Simulation summary

Q: What does r²SCAN give for the V_N–C complex in trigonal V2N (divanadium nitride) (space group P-31m) (most stable of the nonequivalent N vacancy sites, C neighboring 6 V)?
A: The C LVM energy (lowest of 3 modes, fixed host) is 82 meV, the second-lowest of the three local vibrational mode energies of C (host atoms fixed) is 86 meV and the energy of the highest of the three local vibrational modes of C in a frozen host lattice is 86 meV.